First-principles data

At the PBEsol level, diffusion of the pair of substitutional Mg and a vacancy on Si sites along the (211) twin boundary in C11b MoSi2 (remark: not checked against measurements; may be too low, as the bulk's cell is small) shows a point-defect segregation energy from bulk MoSi₂ (negative if exothermic) of -2.67 eV.
According to PBEsol, diffusion of the pair of substitutional S and a vacancy on Si sites along the coincidence interface of tetragonal MoSi2(110) with TiN(001) (matched at 6:12 surface cells, rotated by 1.7°, TiN strained by 2.7% and -3.8%) (remark: the same calculation in r2SCAN missed its lab check; an idealized interface) has a point-defect segregation energy from bulk MoSi₂ (negative if exothermic) of -1.90 eV.